Calculated properties

tetragonal AgTcSc₂ (space group P4/mmm) | r2SCAN | volume per atom: 18 A^3/atom